{"compound": "SiFN(CH3)2 adsorbed on the (110) facet of Mo5Si3 with Si as the terminating layer", "method": "rev-vdW-DF2", "q_ads (Bader) [e]": -0.04, "Δφ on adsorption at 1.01 nm² per adsorbate [eV]": -0.44, "highest harmonic vibrational frequency of the adsorbate [cm^-1]": 3049}
{"compound": "HCl adsorbed on a MnP-type RhSi(011) slab (axes b < a < c), Si-terminated and precovered with 8.8 Cl per nm²", "system": "surface cell area 1.58 nm²", "method": "rev-vdW-DF2", "q_ads (Bader) [e]": 0.05, "change in work function due to adsorption [eV]": -0.09, "highest harmonic vibrational frequency of the adsorbate [cm^-1]": 2054}
{"compound": "Ru(CO)5 adsorbed on Al-terminated RuAl(100) precovered with 5.0 C2H5 per nm²", "system": "1.61 nm² cell", "method": "rev-vdW-DF2", "q_ads (Bader) [e]": -3.39, "change in work function due to adsorption [eV]": 0.43, "highest harmonic vibrational frequency of the adsorbate [cm^-1]": 2039}
{"compound": "SF6 adsorbed on fluorinated anatase TiO2(101), with 5.2 terminal F and 5.2 bridging F per nm²", "system": "coverage 0.86 per nm², intact", "method": "r²SCAN+rVV10", "adsorbate net charge from Bader analysis [e]": 0.00, "E_vac(after adsorption) − E_vac(before adsorption) [eV]": -0.07}
{"compound": "Ni(CO)4 on Ni/Si-terminated NiSi(111) with 4.3 preadsorbed I atoms/nm²", "system": "surface cell area 1.16 nm²", "method": "rev-vdW-DF2", "q_ads (Bader) [e]": -0.05, "change in work function due to adsorption [eV]": 0.02, "highest harmonic vibrational frequency of the adsorbate [cm^-1]": 2098}
{"compound": "Ni(CH2CHCH2)2 adsorbed on Ni-terminated δ-Ni2Si(100) (axes b < a < c)", "method": "rev-vdW-DF2", "q_ads (Bader) [e]": -0.53}
{"compound": "N2O adsorbed on Ir(111) precovered with 1.9 (MeCp) per nm²", "system": "1.61 nm² cell", "method": "rev-vdW-DF2", "q_ads (Bader) [e]": -0.81, "change in work function due to adsorption [eV]": 0.28, "highest harmonic vibrational frequency of the adsorbate [cm^-1]": 1504}
{"compound": "CHOH adsorbed on Ru(0001) precovered with 2.5 acac per nm²", "system": "1.59 nm² cell, acac: acetylacetonate", "method": "rev-vdW-DF2", "q_ads (Bader) [e]": -0.44, "change in work function due to adsorption [eV]": -0.21, "highest harmonic vibrational frequency of the adsorbate [cm^-1]": 3098}
{"compound": "CH2CH2I adsorbed on Mo(110) with an I precoverage of 5.3 nm⁻²", "system": "surface cell area 1.12 nm²", "method": "rev-vdW-DF2", "remark": "the layer rearranges into a higher form than its reference, and a lower one may exist", "q_ads (Bader) [e]": -0.51, "change in work function due to adsorption [eV]": 0.44, "highest harmonic vibrational frequency of the adsorbate [cm^-1]": 3084}
{"compound": "H2 on Al/Ir-terminated IrAl(110) with 8.8 preadsorbed Cl atoms/nm²", "system": "surface cell area 1.02 nm²", "method": "rev-vdW-DF2", "q_ads (Bader) [e]": 0.00, "change in work function due to adsorption [eV]": -0.01, "highest harmonic vibrational frequency of the adsorbate [cm^-1]": 4282}
{"compound": "Al(CH2CHCH2)(N(CH3)2)* on Al-terminated Ni2Al3(10-11)", "method": "rev-vdW-DF2", "q_ads (Bader) [e]": -1.44, "Δφ on adsorption at 1.21 nm² per adsorbate [eV]": -0.17, "highest harmonic vibrational frequency of the adsorbate [cm^-1]": 2989}
{"compound": "ZrCl4 on Cl-functionalized α-cristobalite SiO2(101) (4.9 Cl per nm²)", "system": "intact molecule, surface coverage 0.61 nm^-2", "method": "r²SCAN+rVV10", "adsorbate net charge from Bader analysis [e]": -0.01, "E_vac(after adsorption) − E_vac(before adsorption) [eV]": 0.27}